Simulation summary

When MnFeB3 (space group Cmcm) is calculated with r2SCAN meta-GGA, the volume is 8 Å³/atom.

When CaVO2 (space group R-3m) (gap: HSE06, wavelength: 589, thickness: 500) is calculated with r2SCAN+U with independent particles and HSE06's gap, where absorption reaches 1 per μm (remark: by direct transitions alone, 0.08 eV above the indirect gap), the photon energy at which absorption reaches 1 per μm is 3.43 eV.

We ran HSE06 hybrid DFT on columbite-type NiV2O6 and found that its largest atomic moment is 1.70 μB, its magnetisation is 0.26 T and its lead of parallel spins over the best other order is 0.0 meV per magnetic atom.

We ran r2SCAN+rVV10 on HgGeS(10-3) surface (space group P2_1/m) and found that its surface energy is 0.3 J/m2.

We ran HSE06 hybrid DFT on MgMoN2 (space group P63/mmc) and found that its formation energy is -0.9 eV/atom.

We ran r2SCAN+rVV10 on SbAsTeSe2 (space group R3m) and found that its bulk modulus is 36 GPa.

When ZrTiC (space group Imma) is calculated with r2SCAN meta-GGA, the formation energy is -0.7 eV/atom.

We ran HSE06 hybrid DFT on Y2OS2 (space group C2/m) and found that its theoretical band gap is 3.0 eV.

We ran r2SCAN+rVV10 on Co3PdTe8 (space group P2/m) (remark: the magnetic order is undecided) and found that its net magnetic moment is 0.3 μB/atom.

We ran HSE06 hybrid DFT on Ca2Ta2O7 (space group Cmcm) and found that its theoretical band gap is 4.4 eV.

We ran HSE06 hybrid DFT on LiCaFeF6 (space group P-31c) and found that its theoretical band gap is 5.4 eV.

We ran r2SCAN meta-GGA on SnVO4 (space group I4_1md) (remark: the magnetic order is undecided) and found that its net magnetic moment is 0.2 μB/atom.